{"compound": "Ni4O8Pb", "space_group": "P-1", "method": "DFT-HSE06", "calculated minimum vertical gap between the valence and conduction bands [eV]": 1.60, "calculated density [g/cm3]": 5.76, "formation energy ΔE_cp relative to the most competing phases [meV atom⁻¹]": 179}
{"compound": "As8Ca5", "space_group": "C2/m", "method": "DFT-r2SCAN", "calculated VBM–CBM gap [eV]": 0.86}
{"compound": "N6P3Ti", "space_group": "C2/c", "method": "r2SCAN+rVV10", "remark": "the magnetic order is undecided", "highest magnetic moment on any atom [Bohr magnetons]": 0.80, "μ_0M_s [T]": 0.11, "magnitude of the spin polarisation P at the Fermi energy [%]": 100, "energetic preference for ferromagnetism over the lowest-lying alternative ordering [meV per magnetic atom]": 3}
{"compound": "Ag3Al2F12Fe3O3", "space_group": "R32", "method": "DFT-r2SCAN", "volume per atom [Å^3/atom]": 13.0}
{"compound": "LiBH4", "space_group": "P42/m", "system": "(101) surface", "method": "DFT-r2SCAN", "remark": "perhaps lowered by a distortion", "surface energy per unit area [J m⁻²]": 0.09}
{"compound": "BiMgNi2", "space_group": "P3", "method": "r2SCAN+rVV10", "formation energy per atom [eV atom⁻¹]": -0.06}
{"compound": "AgIn2SbTe2", "space_group": "I-4m2", "method": "r2SCAN+rVV10", "formation energy per atom [eV atom⁻¹]": -0.28}
{"compound": "Ni8Sn (301) surface", "space_group": "I4/mmm", "method": "DFT-PBEsol", "WF [eV]": 5.03}
{"compound": "chalcopyrite magnesium germanium phosphide", "method": "r2SCAN+rVV10", "bulk elastic modulus [GPa]": 73}
{"compound": "Ag3GaSiO5", "space_group": "P3", "method": "DFT-r2SCAN", "formation energy per atom [eV atom⁻¹]": -1.35}
{"compound": "rhombohedral aluminum carbide", "method": "diffusion Monte Carlo on cohesion (with LDA's fixed nodes)", "DMC cohesive energy [eV atom⁻¹]": 5.52}
{"compound": "BaHgKSb", "space_group": "P4/nmm", "method": "DFT-HSE06", "calculated minimum vertical gap between the valence and conduction bands [eV]": 1.46, "calculated electronic band gap E_g with SOC included [eV]": 1.12}
{"compound": "LiNiO2 (lithium nickel oxide)", "space_group": "I41/a", "method": "r2SCAN+U", "shear modulus G [GPa]": 86, "Young modulus [GPa]": 213}
{"compound": "IrScSi", "space_group": "Pnma", "method": "derived from VASP (r2SCAN) and from the RPA on formation and cohesion (on r2SCAN's orbitals)", "abs(ΔE_f(RPA) − ΔE_f(DFT)) [eV atom⁻¹]": 0.09}
{"compound": "Cu3RuSi3", "space_group": "R3", "method": "PET-MAD, harmonic, on a structure that the potential relaxed and DFT didn't", "frequency of the softest zone-centre optic mode with a machine-learning interatomic potential (negative when imaginary) [cm^-1]": 117, "highest Γ-point phonon frequency without LO-TO splitting (machine-learning potential) [cm^-1]": 385, "lowest cell-doubling zone-boundary phonon frequency (MLIP, imaginary modes shown as negative) [cm^-1]": 82, "imaginary soft-mode frequency from an ML potential (most negative value, 0 if none) [cm^-1]": 0, "maximum phonon frequency (machine-learning potential) [cm^-1]": 448, "first moment of the normalised phonon DOS from a machine-learned potential [cm^-1]": 222}
{"compound": "Cu4MgZr", "space_group": "F-43m", "method": "DFT-r2SCAN", "volume per atom [Å^3/atom]": 14.3}
{"compound": "rhombohedral perovskite lanthanum aluminate", "method": "G0W0 from r2SCAN", "calculated direct–fundamental quasiparticle gap difference (G₀W₀, electron–hole interaction neglected) [eV]": 0.09}
{"compound": "MgRu5", "space_group": "P312", "method": "DFT-r2SCAN", "total magnetic moment per atom [Bohr magnetons per atom]": 0.00}
{"compound": "B5BeCeFe2", "space_group": "Imm2", "method": "DFT-r2SCAN", "volume per atom [Å^3/atom]": 9.4}
{"compound": "Ni3Sc3Y2", "space_group": "Pbcm", "method": "DFT-r2SCAN", "calculated density [g/cm3]": 4.99, "formation energy ΔE_cp relative to the most competing phases [meV atom⁻¹]": 22, "cohesive energy [eV atom⁻¹]": 4.61, "electronic DOS g(E_F) [per eV per atom]": 0.77}
{"compound": "Sc3Si5", "space_group": "Fdd2", "system": "non-spin-polarized", "method": "DFT-r2SCAN", "formation energy per atom [eV atom⁻¹]": -0.62, "expt.": "Sc3Si5 (AlB2 type, P6/mmm): formation enthalpy = -569 kJ/mol (298 K)"}
{"compound": "Cu3MgO6Rh2", "space_group": "C2/m", "method": "DFT-r2SCAN", "bulk elastic modulus [GPa]": 157}
{"compound": "LuTaRu4Sn2", "space_group": "R-3m", "method": "DFT-r2SCAN", "formation energy per atom [eV atom⁻¹]": -0.52}
{"compound": "CoMg2", "space_group": "Fm-3m", "system": "j: 0.44, double counting: fixed, bands: pbesol, kelvin: 600", "method": "PBEsol+DMFT at 600 K with J = 0.44 eV and a fixed double counting", "smaller of the magnetic-ion shares of the valence and conduction band edge states in DMFT, taken as 0 when no gap exists or a wide band sets it [%]": 0.00}